First-principles data

compound  space group  method  result
Ni1 O6 Rh1 Te1  P42nm  r²SCAN+U  atomic volume 11 Å³ per atom
omega-RuCu2Al7  -  r2SCAN  crystal density 4.59 g/cc; decomposition energy (negative if stable) 18 meV per atom; energy of cohesion 4.27 eV per atom; total density of states (TDOS) at EF 0.22 per eV per atom